First-principles data

optB88-vdW gives 1T-PdSe2 (space group P-3m1) a bulk modulus of 55 GPa.